Calculated properties

the gas-phase dissociation GeH3(SiMe3) → GeH2(SiMe3) + H was studied in PBE0-D3(BJ)//ωB97X-D3(BJ) (remark: not checked against measurements), where its dissociation energy at 0 K equals 3.31 eV.
Substitutional Pt on the In site in ZnInGaO4 (space group R3m) (modeled as ordered, 1 x 10^20 defects per cm^3 of charge +1, ignoring phonon scattering by free carriers, mean over all directions) was studied in HSE06 (partly with r2SCAN force constants) + T-matrix and Boltzmann transport (remark: the same calculation in r2SCAN missed its lab check on dopants that give free carriers; the defect's scattering is probably a little low; the real, disordered material conducts heat much less well), where its phonon thermal conductivity at room temperature with mean free paths limited to 20 nm by boundary scattering equals 5.49 W/m·K, its phonon thermal conductivity at room temperature with mean free paths limited to 100 nm by boundary scattering equals 9.69 W/m·K and its phonon thermal conductivity at room temperature with mean free paths limited to 1000 nm by boundary scattering equals 16.4 W/m·K.
the gas-phase oxidative addition PtCl2(CO) + CH3CH2I → Pt(C2H5)Cl2I(CO) was studied in ωB97X-D3(BJ), where its r_C–I (broken bond, product geometry) equals 3.42 Å, its Mayer bond order of the broken C-I bond in the product equals 0.06, its length of the newly formed Pt–C bond in the product equals 2.09 Å, its Pt-C Mayer BO (bond formed, product) equals 0.82, its length of the newly formed Pt–I bond in the product equals 2.58 Å and its Pt-I Mayer BO (bond formed, product) equals 0.80.
The reaction O-H* + O-Sn(NMe2)3* → (O)2Sn(NMe2)2* + HNMe2 (later ligand exchange; following O-H* + Sn(NMe2)4 → O-Sn(NMe2)3* + HNMe2; the grafted Sn is bonded to one O and one OH of the surface) on hydroxylated wurtzite ZnO(0001), with 5.6 bridging OH per nm² (1.08 nm² cell) was studied in rev-vdW-DF2//r2SCAN+rVV10 (remark: r2SCAN+rVV10 missed its lab check on barriers; the polar slab has an unscreened field), where its energy barrier equals 0.43 eV, its E_a,rev (from adsorbed products) equals 0.82 eV and its overall reaction barrier, maximum energy rise from any state to a subsequent state, including product desorption equals 0.78 eV.
Al(N(CH3)3) adsorbate on NiAl(110) with mixed Al/Ni termination was studied in optB88-vdW//rev-vdW-DF2 (remark: the same calculation in rev-vdW-DF2 missed its lab check), where its E_f (vs. Al(s), CH4(g), NH3(g), H2(g)) equals 1.33 eV.
interstitial N in a stack of orthorhombic Hf0.5Zr0.5O2 between TiN(111) electrodes with 5.6 more O per nm² (1.5 Å from the electrode's outer plane at interface 1, 6.3×10¹³ per cm²) was studied in HSE06 (remark: one site in one model; the defect moves or rebonds away from this site; run without spin), where its number of electrons transferred from the defect to the electrode (Bader) equals -0.40 and its nitrogen Bader charge equals -1.87 e.
the sixth intermediate in the aqueous cleavage of the Si-N bond of Si(NH2)2F-NHSiH3 (a cluster model of silicon nitride) by H2SO4 (3 further explicit waters, etchant at 1 mol/L, its parts already together, associative path; at this point: adduct) was studied in B3LYP-D4/C-PCM, where its Si-N bond distance (bond to the leaving group) equals 1.939 Å.
the reaction Cu(dmap)2* → Cu(CH3N(CH3)CH2CH(CH2)O)(dmap)* + H* on Al-terminated θ-CuAl2(001) precovered with 5.5 CH3 per nm² (1.83 nm² cell, dmap: 1-dimethylamino-2-propoxide) was studied in harmonic transition-state theory on rev-vdW-DF2 (remark: this method missed its lab check on clean surfaces' barriers; the surface itself rearranges; the layer rearranges into a higher form than its reference, and a lower one may exist; may be too fast, as any rise to the separated fragments isn't counted), where its log10 k_fwd (s⁻¹) at 200 °C equals -3.0, its log10 k_fwd (s⁻¹) at 300 °C equals -0.2, its log10 k_fwd (s⁻¹) at 400 °C equals 1.7 and its log10 of the reactive sticking coefficient at 300 °C, neglecting site blocking by the layer equals 0.0.
Within HSE06 on r2SCAN geometries, an O atom (bonded to 2 In and 2 Zn; 3.85 Å from the defect) at an O vacancy holding one H (charge -1; as H on metal; the missing O was bonded to 1 In and 2 Zn; nearest metals Zn at 1.8 Å, Zn at 2.0 Å, In at 2.2 Å, In at 3.2 Å and Zn at 3.3 Å) in indium zinc oxide (amorphous, 1 In per 2 Zn) (remark: such values missed their lab check; a learned potential made the glass; it may ionize in a larger cell; metals trap two of the electrons, and in HSE06 such forms are almost never as stable as charge +1) is found to have a nuclear quadrupole coupling constant C_Q of ¹⁷O of -2.97 MHz.
Within ωB97M-V without VV10//ωB97X-D3(BJ), gaseous AlH3 (name: aluminium trihydride) (remark: not checked against measurements) is found to have a mean static electronic polarizability volume α′ of 4.71 Å3.
Within ωB97X-D3(BJ), the reactant complex of the gas-phase reaction MoH2Cp2 + HOSiH2OSiH2OH → MoH(OSiH2OSiH2OH)Cp2 + H2 (singlet; path: proton relay through the neighboring OH; second reactant: a molecular model of a pair of neighbouring silanols; surface modeled: silica) is found to have a scissile Mo–H bond distance of 1.68 Å, a Mo-H Mayer bond order (bond broken by the reaction) of 0.84, a H-O distance (shorter bond that the reaction breaks) of 0.97 Å, a H-O Mayer bond order (shorter bond that the reaction breaks) of 0.88, a H-O distance (longer bond that the reaction breaks) of 0.98 Å and a H-O Mayer bond order (longer bond that the reaction breaks) of 0.88.
(cyclopentadienyl)tris(dimethylamido)hafnium adsorbed on a-TiO2 slab with 4.1 surface OH per nm² (surface cell area 1.46 nm², p = 10 Pa) was studied in transition-state theory on rev-vdW-DF2//r2SCAN+rVV10 (remark: not checked against measurements; one patch of a glass that a learned potential made; the adsorbed molecule has a nearly broken bond), where its log10 of the equilibrium fractional coverage by the intact molecule at 250 °C, ignoring reactions equals -5.7.
Within r²SCAN, substitutional Te on the O site in beta-Ga2O3 (space group C2/m) (q = 0, 3-fold coordinated O site, host O–Ga bond lengths 1.84–1.94 Å) (remark: such values missed their lab check) is found to have an initial-state contribution to the O 1s XPS binding-energy shift from the pristine crystal, averaged over 2 atoms 2.8 Å from the defect centre of -0.20 eV, an initial-state contribution to the O 1s XPS binding-energy shift from the pristine crystal, averaged over 2 atoms 2.9 Å from the defect centre of -0.30 eV, a ΔE_B(O 1s) w.r.t. perfect bulk (initial-state approx., 1 atom, 3.0 Å from defect center) of -0.09 eV, a ΔE_B(O 1s) w.r.t. perfect bulk (initial-state approx., 1 atom, 3.1 Å from defect center) of 0.05 eV, an initial-state contribution to the O 1s XPS binding-energy shift from the pristine crystal, averaged over 2 atoms 3.2 Å from the defect centre of -0.08 eV and a ΔE_B(O 1s) w.r.t. perfect bulk (initial-state approx., 1 atom, 3.3 Å from defect center) of 0.14 eV.
An In atom (bonded to 5 O; 3.67 Å from the defect) at interstitial H (charge -1; as H on metal; nearest metals In at 1.9 Å, In at 2.0 Å, In at 2.2 Å, In at 3.2 Å and Zn at 3.3 Å) in indium zinc oxide (amorphous, 5 In per 1 Zn) was studied in r²SCAN (remark: such values missed their lab check, which had only other elements; a learned potential made the glass; usually not the lowest form at this charge), where its QCC C_Q for In-115 equals -295 MHz and its electric field gradient asymmetry parameter equals 0.76.
Within r2SCAN on r2SCAN+rVV10 geometries, an N atom (in C6H18N3Si; bonded to 2 C and Si, and to Si of the surface; one of 2 alike) of reacted SiH(NMe2)3 (split into C6H18N3Si (on Co and Si) and H (on Co)) on pristine CoSi2(111) terminated by a complete Si–Co–Si triple layer (surface coverage 0.91 nm⁻²) (remark: other products may be lower) is found to have a net Bader charge of the nitrogen atom in the ground state of -1.59 e, an atoms-in-molecules (AIM) charge on N with the core vacancy present and its charge counted of -1.37 e and a change in adsorbate Bader electron population from the ground state to the core-hole state (overestimates electron transfer) of 0.54.
the gas-phase reaction ReCp(CO)2(thf) → ReCp(CO)(thf) + CO (thf: tetrahydrofuran) was studied in ωB97M(2)//PBE0-D3(BJ) (remark: not checked against measurements), where its bond dissociation enthalpy (BDE) at 298 K equals 249.9 kJ/mol.
Within HSE06, a Co interstitial defect in cuprite Cu2O (using elemental reference phases for the atomic chemical potentials) (remark: a lower state may be missing; a hybrid suits this metal reservoir poorly; not checked against measurements) is found to have a defect formation enthalpy with the Fermi energy at midgap of 2.22 eV, a most stable charge state with the Fermi level at midgap of 1 e, a formation energy at the VBM for charge state +1 of 1.20 eV and a formation energy at the VBM for charge state 0 of 3.05 eV.
Within rev-vdW-DF2, cyclo[CCHCHCHCH] adsorbed on Ru(10-11) is found to have a net atoms-in-molecules (AIM) charge of the adsorbate of -0.68 e, a ΔΦ_ads at an area of 0.93 nm² per adsorbate of -0.62 eV and a highest harmonic wavenumber of the adsorbate of 3072 1/cm.
A surface O atom (bonded to 2 Al, and to Ga of the adsorbate; accepting an H bond from O; level with the adsorbate-free surface's top heavy atom) beside the adsorbed product of the step O-H* + GaMe3 → O-GaMe2* + CH4 on hydroxylated α-Al2O3(0001) slab carrying 15.3 bridging OH groups per square nanometer of surface (surface coverage 0.73 nm⁻²) was studied in r2SCAN on r2SCAN+rVV10 geometries (remark: the product may have lower forms), where its net Bader charge of the oxygen atom in the ground state equals -1.50 e and its atoms-in-molecules (AIM) charge on O with the core vacancy present and its charge counted equals -0.88 e.
Within r2SCAN+rVV10, HfO2 (Pca2₁) doped with Ti at 6.25% of the cation sublattice ((001) thin film, in-plane biaxial strain -2%, one Hf30Ti2O64 quasirandom supercell, homogeneous ferroelectric switching with the path passing through the tetragonal polymorph) is found to have a mean anion displacement between the two polarization states, relative to the cations of 0.606 Å and an effective anion charge averaged over the switching path of -2.03 e.
Within transition-state theory on r2SCAN+rVV10, H2 adsorbed on AlN(0001), with NH2 on three in four of the top Al atoms and NH3 on the rest, carrying the product of Ru(tmm)(CO)3 → Ru(tmm)(CO)2* + CO (lateral cell area: 1.00 nm²) (remark: not checked against measurements; the polar slab has an unscreened field; the precursor's own reaction is doubtful) is found to have a log10 of the frequency factor for molecular desorption in s⁻¹ at 250 °C of 12.2, a lg(k_des/s⁻¹), molecular desorption, T = 150 °C of 12.4, a lg(k_des/s⁻¹), molecular desorption, T = 250 °C of 12.4, a lg(k_des/s⁻¹), molecular desorption, T = 350 °C of 12.3 and a lg(k_des/s⁻¹), molecular desorption, T = 450 °C of 12.3.
thermal ALD of TiAl on Al-terminated γ-TiAl(110) from Ti(N(CH3)2)2Cl2, then AlCl3, then H2 (doses: 10 Pa for 2 s then 100 Pa for 10 s then 100 Pa for 10 s, with 5 s purges) was studied in a mean-field microkinetic model on RPBE//rev-vdW-DF2 (worse than guessing on published processes) (remark: this model missed its lab check; growth from the precursor alone may be false; the model has no sink for the precursor's carbon, so any that stays limits growth; saturation is unsure, as dense layers rebuild the surface; no growth of TiAl; that may be false, as this functional puts deposition too far uphill; not yet steady), where its net GPC (Al, 100 °C) equals 0.00 atoms/nm² and its net GPC (Ti, 100 °C) equals 0.00 atoms/nm².
Within r2SCAN+rVV10, wurtzite Al0.75Sc0.25N with germanium substituted on 6.25% of cation sites and a compensating cation-vacancy concentration of 2.08% of cation sites (zero stress, one Al32Sc12Ge3N48 special quasirandom structure (SQS)) is found to have a Bader charge of Al (average) of 2.50 e, a Bader charge of Sc (average) of 1.89 e, a Bader charge of Ge (average) of 2.05 e and a Bader charge of N (average) of -2.26 e.
an unsupported (010) nanosheet comprising 6 cationic layers of m-HfO2 (P21/c) (2 HF adsorbed on each surface per 26 Å² cell) was studied in HSE06 on r2SCAN+rVV10 geometries (remark: not checked against measurements), where its surface energy per unit area (mean of both faces, relative to the crystal and free HF at 0 K) equals -0.85 J m⁻², its E_form from bulk monoclinic P21/c and free molecular HF at 0 K equals -232.8 meV per cation and its adsorption energy per HF relative to the bare film (negative if favorable) equals -1.875 eV.